According to r²SCAN+rVV10, amorphous As35Ge23In10Se32 (remark: a learned potential made the glass) has an electronic dielectric constant of 13.4 and a static dielectric constant of 20.6. At the r²SCAN+rVV10 level, glassy zirconium niobium hafnium oxide (Zr0.62Nb0.24Hf0.14O2.12) (remark: a learned potential made the glass) shows a harmonic heat capacity (100 K) of 0.164 J/(g K), a harmonic heat capacity (150 K) of 0.258 J/(g K), a harmonic heat capacity (200 K) of 0.331 J/(g K), a harmonic heat capacity (250 K) of 0.385 J/(g K), a harmonic heat capacity (300 K) of 0.425 J/(g K) and a harmonic heat capacity (400 K) of 0.475 J/(g K). According to r²SCAN+rVV10, glassy hafnium zirconium lanthanum oxide (Hf0.39Zr0.36La0.25O1.875) (remark: a learned potential made the glass) has a mean Born charge (Hf) of 4.98 e, a mean Born charge (La) of 4.26 e, a mean Born charge (O) of -2.57 e and a mean Born charge (Zr) of 5.02 e. At the r²SCAN+rVV10 level, a-SnO<sub>2</sub>–In<sub>2</sub>O<sub>3</sub>–Ga<sub>2</sub>O<sub>3</sub> (63.9 mol% SnO<sub>2</sub>, 27.2 mol% In<sub>2</sub>O<sub>3</sub>, 8.8 mol% Ga<sub>2</sub>O<sub>3</sub>) (remark: a learned potential made the glass) shows a harmonic heat capacity (500 K) of 0.442 J/(g K) and a harmonic heat capacity (600 K) of 0.456 J/(g K). According to r²SCAN+rVV10, amorphous As19Ge6Se75 (remark: a learned potential made the glass; this method failed its lab check; its conductivities tend to be low) has a Allen-Feldman thermal conductivity (600 K) of 0.145 W/(m K). According to r²SCAN+rVV10, a-TiO<sub>2</sub>–TeO<sub>2</sub> (13 mol% TiO<sub>2</sub>, 87 mol% TeO<sub>2</sub>) (remark: a learned potential made the glass) has a harmonic heat capacity (500 K) of 0.452 J/(g K) and a harmonic heat capacity (600 K) of 0.466 J/(g K). At the r²SCAN with HSE06's shift level, a-Ge<sub>36</sub>Sb<sub>34</sub>Te<sub>30</sub> (at.%) (remark: a learned potential made the glass; this method failed a lab check: Tauc gap, between like materials) shows a computed Tauc gap of 0.347 eV. According to r²SCAN+rVV10, a-(Nb<sub>2</sub>O<sub>5</sub>)<sub>0.361</sub>(BaO)<sub>0.367</sub>(SiO<sub>2</sub>)<sub>0.272</sub> (remark: a learned potential made the glass) has a mean Born charge (Ba) of 2.87 e, a mean Born charge (Nb) of 5.21 e, a mean Born charge (O) of -2.13 e and a mean Born charge (Si) of 3.55 e. At the r²SCAN+rVV10 level, a-(In<sub>2</sub>O<sub>3</sub>)<sub>0.242</sub>(SnO<sub>2</sub>)<sub>0.484</sub>(GeO<sub>2</sub>)<sub>0.273</sub> (remark: a learned potential made the glass; this method failed its lab check; its conductivities tend to be low) shows a Allen-Feldman thermal conductivity (600 K) of 0.843 W/(m K). At the r²SCAN+rVV10 level, a-B<sub>37</sub>N<sub>32</sub>H<sub>31</sub> (2.405 g/cc) (remark: a learned potential made the glass; the glass is under strong stress) shows an electronic dielectric constant of 4.74 and a static dielectric constant of 7.81. According to a learned potential, a-Si<sub>17</sub>Te<sub>25.7</sub>Se<sub>57.3</sub> (at.%) has a density of 4.107 g/cm³, a number density of 29.856 atoms/nm³ and a mean coordination of 2.376. According to r²SCAN+rVV10, a-(Ta<sub>2</sub>O<sub>5</sub>)<sub>0.667</sub>(HfO<sub>2</sub>)<sub>0.333</sub> (remark: a learned potential made the glass; this method failed its lab check; its conductivities tend to be low) has a Allen-Feldman thermal conductivity (600 K) of 0.794 W/(m K).